Calculated properties

[r²SCAN] BaCu2Sb2 (P4/nmm), (100) surface: work function = 3.87 eV
[r²SCAN] orthorhombic zirconium platinum germanide (ZrPtGe) (Pnma, no. 62), (101) facet: work function = 3.84 eV